First-principles data

- ordered Mg$_{0.5}$Zn$_{0.5}$Al [I-4m2]: r²SCAN electrons per atom (filled shells, Zn 3d) 9.9, band centre from the Fermi level (filled shells, Zn 3d) -7.75 eV, electrons per atom (filled shells, Al 3p) 2.8, band centre from the Fermi level (filled shells, Al 3p) -3.75 eV
- Cs2Zn3SnAs4 [C222]: r2SCAN+rVV10 electrons per atom (filled shells, Sn 5p) 2.5, electrons per atom (filled shells, As 4s) 1.8, band centre from the valence band top (filled shells, As 4s) -10.34 eV, electrons per atom (filled shells, As 4p) 4.3, band centre from the valence band top (filled shells, As 4p) -2.36 eV